PBEsol ΔSCF on r2SCAN+rVV10 geometries run on hydroxylated monoclinic HfO2(-111), with 2.3 terminal OH, 2.3 bridging OH and 2.3 H2O per nm², Cl atom (bonded to Hf of the surface; accepting an H bond from O; Cl-surface Hf 2.56 Å) of reacted Si2Cl6 (split into Cl4Si2 (on O) and 2 × Cl (on Hf)), coverage 0.76 per nm² (remark: its lab check passed, but had no case like this; other products may be lower) finished: Cl 2p3/2 BE (vs. E_vac of the adsorbate-free surface, one-point calibration to experiment) = 202.72 eV